According to PBEsol on HSE06 geometries, the Li_{Ga}-H_{i} associate in wurtzite gallium nitride [P63mc, no. 186] (charge +1, spin 1, about Cs symmetry, nucleus: Ga with 4 N at 1.93 to 1.95 Å, 1.95 Å from the atom with the most spin, mean of 2 alike, the higher in isotropic coupling's size of 2 such) (remark: the isotropic part lacks core polarization) has an A_iso(⁶⁹Ga) of -36.0 MHz and a dipolar hyperfine coupling T(⁶⁹Ga) (A∥ = A_iso + 2T) of 1.14 MHz.